DFT results

crystal  symmetry  system  theory  result
GeSi2As3  C2/m  (20-1) surface  r2SCAN+D4  specific surface energy 0.13 J/m^2
B2 LuZn  No. 221  -  r²SCAN  G 46 GPa; E 114 GPa